Q: What does HSE06 give for KTc2O2F9 in P2/c?
A: The theoretical energy band gap is 3.07 eV.

Q: What does r2SCAN give for the silver aluminum fluoride Ag5Al2F12 in C2/m?
A: The mean Bader effective charge QB of Ag is 0.90 e, the mean Bader effective charge QB of Al is 2.63 e and the mean Bader effective charge QB of F is -0.81 e.

Task: estimate the r2SCAN result for Y3Ag3Zn8 intermetallic in Immm.
Answer: spectral reflectance R(λ) at 450 nm 59 %, spectral reflectance R(λ) at 550 nm 64 %, spectral reflectance R(λ) at 633 nm 68 % and spectral reflectance R(λ) at 650 nm 69 %

Q: What does r2SCAN+U give for Co3Fe(PO4)4 in Pm?
A: The volume is 11.2 Å^3/atom.